Computed values

GGA-PBEsol predicts that sodium zinc arsenate [#82] (-2% uniaxial strain along [100]) has a strain energy Es of 0.647 meV per atom and a uniaxial stress σ (positive in tension) of -0.710 GPa.
PET-OMAD-S (machine-learned potential) gives orthorhombic nickel monosilicide [#62] (+2% biaxial strain in the (100) plane) a strain energy Es of 6.002 meV per atom and an avg. in-plane stress (+ = tension) of 4.046 GPa.
rigid-ion Morse (force field) gives MgSc2GeO6 [P-3m1] (-1.6% biaxial strain in the (0001) plane) a strain energy Es of 5.607 meV per atom and an avg. in-plane stress (+ = tension) of -4.745 GPa.
GGA-PBEsol gives 15R-zinc(II) sulfide [#160] (+1.5% biaxial strain in the (0001) plane) a strain energy Es of 4.158 meV per atom and an avg. in-plane stress (+ = tension) of 2.267 GPa.